DFT results

SevenNet-l3i5 (machine-learned potential) gives Fe3Li3Se4 (space group Cm) (remark: doubtful: it relaxed to a cell whose proportions differ from the given one's by over 8%) a mean atomic volume of 19.4 Å3/atom.

PBEsol gives In4BAs2Sb3 (space group Cm) a mean atomic volume of 28.2 Å3/atom.

PBEsol gives C2NbTa (space group No. 8) (-0.5% uniaxial strain along [001]) a mean atomic volume of 11.0 Å3/atom.

PBEsol gives Ag3Cu3Sn2 (space group No. 25) (at 2.5 GPa) a mean atomic volume of 15.8 Å3/atom.